First-principles data

According to PBEsol, BaMg₂AgGa (I4mm, no. 107) has a theoretical bandgap of 0.0 eV.